First-principles data

formula & space group & system & functional & result \\
\hline
trigonal Ba15O14 & No. 164 & - & optB86b-vdW & formation energy per atom -2.65 eV atom⁻¹ \\
Ca3SnS4 & Pm-3m & - & r²SCAN & mass per unit volume 3.24 g/cm^3; E_compound − E_competing phases 26 meV atom⁻¹; crystal binding energy relative to isolated atoms 4.60 eV atom⁻¹ \\
cubic Au3Hg & No. 221 & (110) slab & r²SCAN & work function φ 4.75 eV \\
LiBiS2 & R-3m & - & r²SCAN, of the electrons alone, at long wavelengths & double refraction 0.568; optical index n 2.943 \\